{"formula": "Al", "sg": "Fm-3m, cubic", "case": "oxygen diffusing interstitially", "xc": "RPBE on rescaled r²SCAN geometries", "remark": "the same calculation in r2SCAN missed its lab check on diffusivities", "Em (3D diffusion, without ZPE) [eV]": 1.05, "migration energy Em for three-dimensional diffusion including r2SCAN ZPE [eV]": 1.02}
{"formula": "tantalum nitride TaN", "sg": "P-62m, hexagonal", "case": "hydrogen diffusing interstitially", "xc": "PBEsol on rescaled r²SCAN geometries", "remark": "not checked against measurements", "Em (3D diffusion, without ZPE) [eV]": 2.98, "migration energy Em for three-dimensional diffusion including r2SCAN ZPE [eV]": 3.03}
{"formula": "titanium silicide TiSi₂", "sg": "Cmcm, orthorhombic", "case": "fluorine diffusing interstitially", "xc": "r²SCAN+rVV10 on rescaled r²SCAN geometries", "remark": "not checked against measurements", "Em (3D diffusion, without ZPE) [eV]": 0.73, "migration energy Em for three-dimensional diffusion including r2SCAN ZPE [eV]": 0.71}
{"formula": "Ni-Al compound NiAl", "sg": "Pm-3m, cubic", "case": "nitrogen diffusing interstitially", "xc": "r²SCAN+rVV10 on rescaled r²SCAN geometries", "remark": "not checked against measurements", "Em (3D diffusion, without ZPE) [eV]": 0.50, "migration energy Em for three-dimensional diffusion including r2SCAN ZPE [eV]": 0.48}
{"formula": "rhodium silicide RhSi", "sg": "Pnma, orthorhombic", "case": "nitrogen diffusing interstitially", "xc": "r2SCAN", "remark": "not checked against measurements", "Em (3D diffusion, without ZPE) [eV]": 1.71, "migration energy for three-dimensional diffusion including zero-point energy [eV]": 1.67}
{"formula": "nickel silicide NiSi", "sg": "Pnma, orthorhombic", "case": "fluorine diffusing interstitially, along the migration path, F displaces a host Si atom and occupies its site", "xc": "r2SCAN", "remark": "not checked against measurements", "Em (3D diffusion, without ZPE) [eV]": 0.82, "migration energy for three-dimensional diffusion including zero-point energy [eV]": 0.79}
{"formula": "HfN", "sg": "Fm-3m", "case": "F migration by the interstitial mechanism", "xc": "RPBE on rescaled r²SCAN geometries", "remark": "not checked against measurements", "Em (3D diffusion, without ZPE) [eV]": 1.61, "migration energy Em for three-dimensional diffusion including r2SCAN ZPE [eV]": 1.58}
{"formula": "Zr", "sg": "P6₃/mmc, hexagonal", "case": "oxygen diffusing interstitially", "xc": "r2SCAN", "remark": "this method missed its lab check on diffusivities", "Em (3D diffusion, without ZPE) [eV]": 2.03, "migration energy for three-dimensional diffusion including zero-point energy [eV]": 2.02}
{"formula": "Ni3Al", "sg": "Pm-3m", "case": "F migration by the interstitial mechanism", "xc": "r²SCAN+rVV10 on rescaled r²SCAN geometries", "remark": "not checked against measurements; run without spin, though r2SCAN would give the crystal moments", "Em (3D diffusion, without ZPE) [eV]": 0.49, "migration energy Em for three-dimensional diffusion including r2SCAN ZPE [eV]": 0.45}
{"formula": "tungsten carbide WC", "sg": "P-6m2, hexagonal", "case": "oxygen diffusing interstitially", "xc": "r²SCAN+rVV10 on rescaled r²SCAN geometries", "remark": "not checked against measurements; a lower path may have been missed", "Em (3D diffusion, without ZPE) [eV]": 2.90, "migration energy Em for three-dimensional diffusion including r2SCAN ZPE [eV]": 2.85}
{"formula": "Rh-Al compound RhAl", "sg": "Pm-3m, cubic", "case": "chlorine diffusing interstitially", "xc": "r²SCAN+rVV10 on rescaled r²SCAN geometries", "remark": "not checked against measurements; the small cell strains the interstitial, raising its energy; the small cell strains the saddle, raising its energy", "Em (3D diffusion, without ZPE) [eV]": 0.40, "migration energy Em for three-dimensional diffusion including r2SCAN ZPE [eV]": 0.39}
{"formula": "W", "sg": "Im-3m, cubic", "case": "fluorine diffusing interstitially", "xc": "r2SCAN", "remark": "not checked against measurements", "Em (3D diffusion, without ZPE) [eV]": 0.34, "migration energy for three-dimensional diffusion including zero-point energy [eV]": 0.32}
{"formula": "titanium nitride TiN", "sg": "Fm-3m, cubic", "case": "helium diffusing interstitially", "xc": "r2SCAN", "remark": "not checked against measurements", "Em (3D diffusion, without ZPE) [eV]": 0.81, "migration energy for three-dimensional diffusion including zero-point energy [eV]": 0.78}
{"formula": "Pt", "sg": "Fm-3m, cubic", "case": "boron diffusing interstitially", "xc": "r²SCAN+rVV10 on rescaled r²SCAN geometries", "remark": "the same calculation in r2SCAN missed its lab check on diffusivities; run without spin, though r2SCAN would give the crystal moments", "Em (3D diffusion, without ZPE) [eV]": 1.25, "migration energy Em for three-dimensional diffusion including r2SCAN ZPE [eV]": 1.24}
{"formula": "Co", "sg": "Fm-3m", "case": "O migration by the interstitial mechanism, ferromagnetic", "xc": "PBEsol on rescaled RPBE geometries", "remark": "the same calculation in RPBE missed its lab check on diffusivities", "Em (3D diffusion, without ZPE) [eV]": 1.14, "migration energy Em for three-dimensional diffusion including RPBE ZPE [eV]": 1.13}
{"formula": "Mo", "sg": "Im-3m, cubic", "case": "carbon diffusing interstitially", "xc": "PBEsol on rescaled r²SCAN geometries", "remark": "the same calculation in r2SCAN missed its lab check on diffusivities", "Em (3D diffusion, without ZPE) [eV]": 1.38, "migration energy Em for three-dimensional diffusion including r2SCAN ZPE [eV]": 1.34}